Simulation summary

amorphous indium-gallium oxide (3:1 In:Ga), In atom (bonded to 5 O; 3.66 Å from the defect) at an O vacancy holding one H (charge -1; as H on metal; the missing O was bonded to 1 In and 2 Ga; nearest metals Ga at 1.8 Å, In at 2.0 Å, Ga at 2.7 Å, Ga at 3.0 Å and Ga at 3.5 Å) | r2SCAN (remark: not checked against measurements; a learned potential made the glass; it may ionize in a larger cell; metals trap two of the electrons, and in HSE06 such forms are almost never as stable as charge +1; without the cell's charged background, about 0.2 eV higher per unit of positive charge; with the core hole its sign may differ) | In 1s binding energy shift without final-state effects, relative to the In average in the defect-free film: 0.06 eV | initial-state ΔBE(In 1s) vs. the same atom without the defect: 0.10 eV
HCOO* on CO-precovered Rh(111), 6.0 CO nm⁻², periodic surface cell of 1.01 square nanometres | RPBE//rev-vdW-DF2 (remark: the same calculation in rev-vdW-DF2 missed its lab check on clean surfaces) | formation energy w.r.t. H2O(g) + CH4(g) + H2(g): 2.15 eV | shift in adsorption energy vs. the clean surface (positive if weaker): 0.15 eV
amorphous In-Ga oxide (In:Ga = 1:1), O atom (bonded to 4 In; 2.96 Å from the defect) at interstitial H (charge -1; as a hydroxyl; nearest metals Ga at 2.4 Å, In at 2.6 Å, Ga at 2.9 Å, Ga at 3.0 Å and Ga at 3.1 Å) | HSE06 on r2SCAN geometries (remark: such values missed their lab check; a learned potential made the glass; metals trap two of the electrons, and in HSE06 such forms are almost never as stable as charge +1; includes a lasting rearrangement of the glass) | ¹⁷O NMR quadrupolar coupling parameter C_Q: 2.83 MHz
amorphous InGaZnO4 (a-InGaZnO4), Ga atom (bonded to 4 O; 2.50 Å from the defect) at interstitial H (charge -1; as a hydroxyl; nearest metals Ga at 2.5 Å, In at 2.7 Å, In at 2.9 Å, In at 2.9 Å and Zn at 3.0 Å) | r2SCAN (remark: not checked against measurements; a learned potential made the glass; it may ionize in a larger cell; metals trap two of the electrons, and in HSE06 such forms are almost never as stable as charge +1; includes a lasting rearrangement of the glass; without the cell's charged background, about 0.2 eV higher per unit of positive charge; with the core hole its sign may differ) | Ga 1s binding energy shift without final-state effects, relative to the Ga average in the defect-free film: 0.42 eV | initial-state ΔBE(Ga 1s) vs. the same atom without the defect: 0.27 eV
gas-phase ligand exchange Mo(CH2CHCH2)Cp(CO)2 + Al(CH3)3 → Mo(CH2CHCH2)(CH3)(CO)2 + Al(CH3)2Cp | PBE0-D3(BJ)//ωB97X-D3(BJ) (remark: not checked against measurements) | enthalpy change of the reaction at 298 K: 208.2 kJ mol⁻¹
β-Si3N4 [P63/m], B on Si's site next to interstitial H, net spin 0 μB at charge 0 and 1 μB at charge -1, in a metastable form at charge -1 | DD-r2SCAN (remark: it has rearranged away from the named sites; one charge is never the lowest (negative U)) | generalized coordinate change ΔQ, charge states 0/-1: 1.76 amu^½ Å | ΔR_max between charge states 0 and -1: 0.86 Å
4H-SiC(11-20) with an overlayer of SiO2, C atom (bonded to 4 Si at 1.83 to 2.10 Å; 1.3 Å from the defect's centre; 0.7 Å into the 4H-SiC from the interface) at an O vacancy (charge 0; 0.6 Å into the amorphous SiO2 from the interface) in a stack | PBEsol ΔSCF on HSE06 geometries (remark: atoms' shifts narrowly missed their lab check; one small model of the interface) | C 1s CLS vs. the mean BE inside defect-free 4H-SiC: 0.04 eV | initial-state component of the C 1s binding-energy shift, referenced to the average peak position inside pristine 4H-SiC: 0.03 eV | C 1s final-state shift with respect to the mean line in the interior of pristine 4H-SiC: 0.01 eV
non-crystalline In–Ga–Zn oxide with [In]:[Ga]:[Zn] = 4:2:3, O atom (neighbours Ga at 1.89 Å (which has 5 O), In at 2.15 Å (4 O), In at 2.22 Å (6 O); 3.09 Å from the defect) at an O vacancy (charge +1; the missing O was bonded to 1 In, 1 Ga and 1 Zn; nearest metals Ga at 1.7 Å, In at 2.0 Å, Zn at 2.3 Å, In at 3.2 Å and Zn at 3.4 Å) | HSE06 on r2SCAN geometries (remark: a learned potential made the glass; this form is never the stable one in HSE06) | s-projected atomic spin population (PAW sphere): 0.006 electrons | p spin population ρp inside the atom's PAW sphere: 0.086 electrons
one Fe atom on free-standing pristine monolayer 1H-TaS2 | RPBE on rev-vdW-DF2 geometries (remark: not checked against measurements; assumes that the spin changes freely) | energy barrier for passing through the monolayer from the landing site: 2.63 eV
PSG with a 1:8 P:Si atomic ratio (modeled as Si32P4O74), one HF molecule, at the migration bottleneck of one glass model, inside a ring with 7 Si and 7 O members, centred 2.52 Å from the nearest atom before gas insertion, tightest contact 1.80 Å from guest H to host O | transition-state theory on r2SCAN+rVV10 (remark: not checked against measurements; the glass is a bond-switching model; may hold only below about 10^-1 Pa; uncertain by an order of magnitude or more; a real film may be far more permeable) | log₁₀[P/(mol m⁻¹ s⁻¹ Pa⁻¹)] (that cell, dilute gas, 25 °C): -10.9
capture of a free electron by vapor-phase Co(CO)(NO)(N2) with dissociation to Co(CO)(NO)⁻ + N2 | B2GP-PLYP-D3(BJ)//ωB97X-D3(BJ) (remark: not checked against measurements) | thermochemical threshold at 0 K: -0.69 eV
tetragonal α-cristobalite SiO2(101) slab covered by 2.4 OSi(CH3)3 and 2.4 OH per nm², etch step (*O)Si(CH3)3 + HF(g) → (*O)SiF(CH3)2 + CH4(g) (HF replacing CH3), in-plane supercell area: 1.63 nm2 | RPBE//r2SCAN+rVV10 (remark: r2SCAN+rVV10 missed its lab check on barriers) | E(TS) − E(adsorbed state): 1.65 eV | relative energy of the transition state, with the separated reactants as zero: 1.66 eV | reverse activation barrier relative to the adsorbed products: 3.30 eV